DFT results

r²SCAN predicts that monoclinic Ca2Ir2La3 [C2/m] has a CIE L* of 74, a CIELAB a* (+ red, − green) of 3, a b* coordinate in CIELAB colour space of 2 and a chroma C* of 4. r2SCAN+rVV10 gives monoclinic IrLa4RhSe2 [P2/m] a CIE L* of 67, a CIELAB a* (+ red, − green) of 3, a b* coordinate in CIELAB colour space of -5 and a chroma C* of 6. r²SCAN predicts that orthorhombic AuIn2Sr [Cmcm] has a CIE L* of 81, a CIELAB a* (+ red, − green) of -2, a b* coordinate in CIELAB colour space of -3 and a chroma C* of 4. r²SCAN predicts that Pd5GaBi [P4/mmm] has a CIE L* of 85, a CIELAB a* (+ red, − green) of 0.00, a b* coordinate in CIELAB colour space of 5 and a chroma C* of 5. r2SCAN+rVV10 predicts that orthorhombic CoLa5Sb2 [Pbam] has a CIE L* of 73, a CIELAB a* (+ red, − green) of 0.00, a b* coordinate in CIELAB colour space of 2 and a chroma C* of 2. r²SCAN predicts that monoclinic CoNiTh2 [P21/m] has a CIE L* of 82, a CIELAB a* (+ red, − green) of 0.00, a b* coordinate in CIELAB colour space of 2 and a chroma C* of 2. r²SCAN predicts that Rh3H8 [Pm-3m] has a CIE L* of 76, a CIELAB a* (+ red, − green) of 0.00, a b* coordinate in CIELAB colour space of 7 and a chroma C* of 7. r²SCAN gives orthorhombic Ag2Pd3Sr8 [Cmmm] a CIE L* of 82, a CIELAB a* (+ red, − green) of -2, a b* coordinate in CIELAB colour space of 11 and a chroma C* of 11. r2SCAN+rVV10 predicts that rhombohedral As2BaBi2 [R-3m] has a CIE L* of 73, a CIELAB a* (+ red, − green) of 0.00, a b* coordinate in CIELAB colour space of -2 and a chroma C* of 2. r²SCAN gives orthorhombic FeNiPtTi [Pmmm] a CIE L* of 85, a CIELAB a* (+ red, − green) of -1, a b* coordinate in CIELAB colour space of 4 and a chroma C* of 4. r²SCAN gives tetragonal Cu2Si2Sm [I4/mmm] a CIE L* of 75, a CIELAB a* (+ red, − green) of 4, a b* coordinate in CIELAB colour space of 1 and a chroma C* of 4. r²SCAN predicts that GdRu2Ge2 [I4/mmm] has a CIE L* of 73, a CIELAB a* (+ red, − green) of 1, a b* coordinate in CIELAB colour space of 5 and a chroma C* of 5.